Cs2F6LiRb3 (space group C2)
functional: PET-MAD-S 1.6 (machine-learned potential)
average volume per atom: 22.6 Å3/atom

rhombohedral bismuth (space group R-3m), +1.6% isotropic strain within the (11-20) plane
functional: LDA
remark: without LO-TO splitting
top zone-centre optical mode: 99 cm⁻¹
experiment: unstrained Bi (rhombohedral, R-3m): highest zone-centre phonon 90 cm⁻¹ (single crystal, 300 K, Raman scattering)

BiLi2Te4Y (space group P2/m)
functional: optB88-vdW
remark: doubtful: it includes the strain energy of another functional's geometry
E_f: -0.96 eV/atom

BaCa2OP2Sr (space group I4mm)
functional: r²SCAN
reciprocal of the direction-averaged inverse hole effective mass: 0.362 m_0

C4Hf3V (space group Pm-3m)
functional: LDA
average volume per atom: 11.1 Å3/atom

CoMoTiV (space group Imm2)
functional: r²SCAN
average volume per atom: 13.5 Å3/atom

As2CrHf (space group P-3m1)
functional: PET-OMat-S (machine-learned potential)
E_f: -0.57 eV/atom

F8Pb2Ti (space group C2/m)
functional: TASK
calculated band gap Eg: 3.96 eV

In2PbBr2I2 (space group C2/m)
functional: r²SCAN
average volume per atom: 39.1 Å3/atom

Al3AsP2 (space group P3m1)
functional: HSE
calculated minimum direct band gap: 3.271 eV

MgPb2SSe2 (space group Imm2)
functional: r²SCAN
electron band mass: 0.24 m_0

ordered Ga0.5Al0.5P0.75As0.25 (space group P3m1)
functional: LDA
average volume per atom: 20.5 Å3/atom

ordered Mg0.2Zn0.8S0.4Se0.6 (space group R3m)
functional: GGA-PBEsol
calculated minimum direct band gap: 1.445 eV

BeCd4MgSe2Te4 (space group C2), +2% [010] uniaxial strain, lateral dimensions fixed
functional: optB88-vdW
calculated minimum direct band gap: 0.765 eV

MgPtTiZn (space group F-43m)
functional: r²SCAN
intrinsic resistivity at 300 K: 64.5 uOhm cm

NbPtTi2 (space group Fm-3m)
functional: OFR2
E_f: -0.55 eV/atom